DFT results

* InGaZnO4 in a low-density amorphous state at 4.75 g/cm³, O atom (bonded to 2 In, 1 Ga and 1 Zn; 3.53 Å from the defect) at an O vacancy (charge +2; the missing O was bonded to 3 In and 1 Ga; nearest metals In at 2.4 Å, In at 2.6 Å, Ga at 2.7 Å, In at 3.0 Å and Zn at 3.6 Å): r2SCAN (remark: such values missed their lab check; a learned potential made the glass; the structure isn't a minimum in HSE06; includes a lasting rearrangement of the glass) ¹⁷O quadrupole coupling C_Q (eQV_zz/h) 1.71 MHz, quadrupolar asymmetry 0.81